DFT results

Calculations on the (112̄0) surface of hexagonal CP₂V₄ in #189 with r2SCAN yield a surface energy of 2.2 J/m^2.
With r2SCAN, we obtain for Fe3Al in Pm-3m a largest local moment of 2.78 μB, a saturation magnetic polarisation J_s of 1.80 T, an absolute value of the spin polarization at E_F of 59 % and an energy gain of the FM state over the most stable alternative spin configuration of 77 meV per magnetic atom. Experiment gives Fe3Al (Fm-3m) an ordered moment of 1.46 μB (for Fe, Fe II site, average) and a saturation magnetisation of 1.1 T (293 K).
With r2SCAN+U, we obtain for tetragonal copper chromite in #141 a calculated E_g^dir of 0.68 eV.
With r2SCAN, we obtain for In2MoO5 in C2/c a largest local moment of 1.03 μB, a saturation magnetic polarisation J_s of 0.00 T and an energy gain of the FM state over the most stable alternative spin configuration of -19 meV per magnetic atom.